gas-phase dissociative ionization e⁻ + Rh(MeCp)(C2H4)2 → Rh(MeCp)(C2H4) + C2H4⁺ + 2 e⁻ | ωB97M-V//ωB97X-D3(BJ) (remark: not checked against measurements) | E$_{th}$ (thermochemical, 0 K) 11.79 eV
gas-phase ion-pair dissociation e⁻ + CH$_{2}$ClCH$_{2}$Cl → CH$_{2}$ClCH$_{2}$⁺ (rearranged) + Cl⁻ + e⁻, parent molecule: 1,2-dichloroethane | r2SCAN-D4//ωB97X-D3(BJ) (remark: not checked against measurements) | E$_{th}$ (thermochemical, 0 K) 7.51 eV
gas-phase dissociative electron attachment e⁻ + PH2Me → PHMe⁻ + H | ωB97M-V//ωB97X-D3(BJ) (remark: not checked against measurements) | E$_{th}$ (thermochemical, 0 K) 2.58 eV
gas-phase dissociative ionization e⁻ + TaCl5(PMe3) → TaCl4(PMe3)⁺ + Cl + 2 e⁻ | B2GP-PLYP-D3(BJ)//ωB97X-D3(BJ) (remark: not checked against measurements) | E$_{th}$ (thermochemical, 0 K) 10.14 eV
reaction RuCl(OH)(g) + e⁻ → Ru(OH)⁻(g) + Cl(g) | ωB97M-V//ωB97X-D3(BJ) (remark: not checked against measurements; a ground state's spin is unsure) | E$_{th}$ (thermochemical, 0 K) 3.28 eV
DEA reaction of an isolated Ni(PF$_{3}$) molecule yielding Ni⁻ and neutral PF$_{3}$ | ωB97M-V//ωB97X-D3(BJ) (remark: not checked against measurements; unsure, as CCSD(T) disagrees; the double hybrid and the other functionals disagree) | E$_{th}$ (thermochemical, 0 K) 0.08 eV
gas-phase ion-pair formation e⁻ + GaMe2(GeH3) → GaMe2⁺ + GeH3⁻ + e⁻ | B2GP-PLYP-D3(BJ)//ωB97X-D3(BJ) (remark: not checked against measurements) | E$_{th}$ (thermochemical, 0 K) 7.29 eV
electron-impact dissociative attachment of RuBr$_{2}$(CO)$_{2}$ gas forming RuBr(CO)$_{2}$ and Br⁻ | B2GP-PLYP-D3(BJ)//ωB97X-D3(BJ) (remark: not checked against measurements) | E$_{th}$ (thermochemical, 0 K) -0.73 eV
gas-phase dissociative ionization e⁻ + Mo(iPrCp)H → MoH + iPrCp⁺ (rearranged) + 2 e⁻ | B2GP-PLYP-D3(BJ)//ωB97X-D3(BJ) (remark: not checked against measurements; a ground state's spin is unsure) | E$_{th}$ (thermochemical, 0 K) 10.38 eV
reaction C$_{3}$F$_{3}$(g) + e⁻ → CFCCF⁻(g) + F(g), parent molecule: trifluoropropargyl radical | r2SCAN-D4//ωB97X-D3(BJ) (remark: not checked against measurements) | E$_{th}$ (thermochemical, 0 K) 3.14 eV
the gas-phase dissociative electron attachment e⁻ + InF3(NHMe2) → InF2(NHMe2)⁻ + F | r2SCAN-D4//ωB97X-D3(BJ) (remark: not checked against measurements) | E$_{th}$ (thermochemical, 0 K) 2.44 eV
gas-phase ion-pair formation e⁻ + AlMe2(OMe) → AlMe(OMe)⁺ + CH3⁻ + e⁻ | B2GP-PLYP-D3(BJ)//ωB97X-D3(BJ) (remark: not checked against measurements) | E$_{th}$ (thermochemical, 0 K) 9.80 eV
reaction MoO$_{2}$Cl$_{2}$(g) + e⁻ → MoO$_{2}$Cl⁻(g) + Cl(g) | ωB97M-V//ωB97X-D3(BJ) (remark: not checked against measurements; a ground state's spin is unsure) | E$_{th}$ (thermochemical, 0 K) 1.54 eV
the gas-phase dissociative ionization e⁻ + AsFCl → AsCl⁺ + F + 2 e⁻ | ωB97M-V//ωB97X-D3(BJ) (remark: not checked against measurements) | E$_{th}$ (thermochemical, 0 K) 13.25 eV
the gas-phase dissociative electron attachment e⁻ + SnF4(py) → SnF3(py) + F⁻, py: pyridine | PBE0-D3(BJ)//ωB97X-D3(BJ) (remark: not checked against measurements) | E$_{th}$ (thermochemical, 0 K) 1.42 eV
gas-phase EI fragmentation WF$_{6}$ + e⁻ → [WF$_{5}$]⁺ + F + 2e⁻ | B2GP-PLYP-D3(BJ)//ωB97X-D3(BJ) (remark: not checked against measurements) | E$_{th}$ (thermochemical, 0 K) 14.06 eV
electron-attachment-induced dissociation of gaseous BiH into Bi⁻ and a neutral hydrogen atom | B2GP-PLYP-D3(BJ)//ωB97X-D3(BJ) (remark: not checked against measurements) | E$_{th}$ (thermochemical, 0 K) 1.08 eV
reaction CF$_{3}$CF=CHF(g) + e⁻ → CF$_{3}$CFCH(g) + F⁻(g), parent molecule: (Z)-1,2,3,3,3-pentafluoropropene | PBE0-D3(BJ)//ωB97X-D3(BJ) (remark: not checked against measurements) | E$_{th}$ (thermochemical, 0 K) 1.94 eV
gas-phase electron-impact dissociative ionization SbCl$_{3}$(PH$_{3}$) + e⁻ → Cl⁺ + SbCl$_{2}$(PH$_{3}$) + 2e⁻ | PBE0-D3(BJ)//ωB97X-D3(BJ) (remark: not checked against measurements) | E$_{th}$ (thermochemical, 0 K) 16.36 eV
gas-phase dissociative ionization e⁻ + SnMe(OH)2 → Sn(OH)2 + CH3⁺ + 2 e⁻ | r2SCAN-D4//ωB97X-D3(BJ) (remark: not checked against measurements) | E$_{th}$ (thermochemical, 0 K) 10.90 eV
gas-phase dissociative electron attachment e⁻ + ZnEt(NHtBu) → Zn(NHtBu)⁻ + C2H5 | ωB97M-V//ωB97X-D3(BJ) (remark: not checked against measurements) | E$_{th}$ (thermochemical, 0 K) 1.71 eV
gas-phase dissociative ionization e⁻ + SnH2(iPr) → SnH(iPr)⁺ + H + 2 e⁻ | B2GP-PLYP-D3(BJ)//ωB97X-D3(BJ) (remark: not checked against measurements) | E$_{th}$ (thermochemical, 0 K) 9.50 eV
the gas-phase dissociative electron attachment e⁻ + GaMe(OH)2 → GaMe(OH) + OH⁻ | PBE0-D3(BJ)//ωB97X-D3(BJ) (remark: not checked against measurements) | E$_{th}$ (thermochemical, 0 K) 2.74 eV
formation of the CO⁺/CuCl⁻ ion pair in electron collisions with free CuCl(CO) molecules | B2GP-PLYP-D3(BJ)//ωB97X-D3(BJ) (remark: not checked against measurements) | E$_{th}$ (thermochemical, 0 K) 14.62 eV
the gas-phase dissociative electron attachment e⁻ + SiF3(acac) → SiF2(acac)⁻ + F, acac: acetylacetonato | PBE0-D3(BJ)//ωB97X-D3(BJ) (remark: not checked against measurements) | E$_{th}$ (thermochemical, 0 K) 4.59 eV
gas-phase EI fragmentation PHBr + e⁻ → [PH]⁺ + Br + 2e⁻ | r2SCAN-D4//ωB97X-D3(BJ) (remark: not checked against measurements) | E$_{th}$ (thermochemical, 0 K) 13.22 eV
gas-phase ion-pair formation e⁻ + Cu(acac)(CO) → Cu(acac)⁻ + CO⁺ + e⁻, acac: acetylacetonato | B2GP-PLYP-D3(BJ)//ωB97X-D3(BJ) (remark: not checked against measurements) | E$_{th}$ (thermochemical, 0 K) 15.48 eV
gas-phase dissociative ionization e⁻ + tBuI → CH3CICH3 + CH3⁺ + 2 e⁻, parent molecule: tert-butyl iodide | PBE0-D3(BJ)//ωB97X-D3(BJ) | E$_{th}$ (thermochemical, 0 K) 13.52 eV
the gas-phase ion-pair formation e⁻ + Al(SH)2 → Al(SH)⁺ + SH⁻ + e⁻ | B2GP-PLYP-D3(BJ)//ωB97X-D3(BJ) (remark: not checked against measurements) | E$_{th}$ (thermochemical, 0 K) 8.56 eV
gas-phase dipolar dissociation e⁻ + InBr → In⁺ + Br⁻ + e⁻ | B2GP-PLYP-D3(BJ)//ωB97X-D3(BJ) (remark: not checked against measurements) | E$_{th}$ (thermochemical, 0 K) 6.41 eV
gas-phase dissociative electron attachment e⁻ + GeCl4(PMe3) → GeCl4⁻ + PMe3 | B2GP-PLYP-D3(BJ)//ωB97X-D3(BJ) (remark: not checked against measurements) | E$_{th}$ (thermochemical, 0 K) -1.37 eV
the gas-phase dissociative electron attachment e⁻ + SnH(SiH3) → Sn(SiH3)⁻ + H | CCSD(T)//ωB97X-D3(BJ) (remark: not checked against measurements) | E$_{th}$ (thermochemical, 0 K) 0.98 eV